r²SCAN on HSE06 geometries run on ferroelectric orthorhombic HfO2, Y(Hf)–Y(Hf) complex, charge -1, spin 1/2, about C1 symmetry, nucleus: O with 3 Hf at 2.05 to 2.28 Å, 2.37 Å from the atom with the most spin (remark: this charge is never the stable one; the electron may be partly the host's own) finished: ¹⁷O quadrupolar coupling constant CQ = -4.10 MHz, N↑ − N↓ in the atom's Voronoi cell = 0.269 electrons
r²SCAN on HSE06 geometries run on sapphire (Al2O3), point defect Hg(Al), charge 0, spin 1/2, about C1 symmetry, nucleus: O with 3 Al at 1.80 to 1.92 Å and 1 Hg at 2.09 Å, 2.83 Å from the atom with the most spin finished: ¹⁷O quadrupolar coupling constant CQ = 2.41 MHz, N↑ − N↓ in the atom's Voronoi cell = 0.039 electrons
r²SCAN on HSE06 geometries run on MgO, point defect Rh(Mg), charge +2, spin 1/2, about D4h symmetry, nucleus: O with 6 Mg at 2.09 to 2.13 Å, 3.62 Å from the atom with the most spin, mean of 8 alike finished: ¹⁷O quadrupolar coupling constant CQ = -0.15 MHz, N↑ − N↓ in the atom's Voronoi cell = 0.004 electrons
r²SCAN on HSE06 geometries run on β-Ga2O3, Ca(Ga)–Fe(Ga) complex, charge -1, spin 5/2, on the Ga site with 6 O at a mean 2.00 Å and the Ga site with 6 O at a mean 2.00 Å, about C1 symmetry, nucleus: O with 2 Ga at 1.83 to 1.97 Å, 1 Fe at 2.07 Å and 1 Ca at 2.31 Å, 2.07 Å from the atom with the most spin finished: ¹⁷O quadrupolar coupling constant CQ = 4.11 MHz, N↑ − N↓ in the atom's Voronoi cell = 0.098 electrons